Calculated properties

formula & system & theory & remark & result \\
\hline
distorted, bare (100) slab of cubic TaN & Se atom (in HSe; bonded to H, and to 2 Ta of the surface) of reacted H2Se (split into HSe (on Ta) and H (on N)), at a coverage of 0.65/nm² & r²SCAN ΔSCF on r²SCAN+rVV10 geometries & its lab check passed, but had no case like this; the thin slab distorts; the surface is metastable, as it has a lower form; the slab is probably too thin, so it may be 0.4 eV off; its calibration, in a metal, may not carry over; other products may be lower & core-level Se 3d5/2 binding energy (from the Fermi level, calibrated to one measured line) 54.82 eV \\
bare Ge(100) in the p(2×2) buckled-dimer reconstruction & Se atom (in HSe; bonded to H, and to Ge of the surface) of reacted H2Se (split into HSe (on Ge) and H (on Ge)), at a coverage of 0.78/nm² & HSE06 ΔSCF on r²SCAN+rVV10 geometries & its lab check passed, but had no case like this; its calibration, in a metal, may not carry over; other products may be lower & core-level Se 3d5/2 binding energy (from the vacuum level of the adsorbate-free surface, calibrated to one measured line) 59.01 eV \\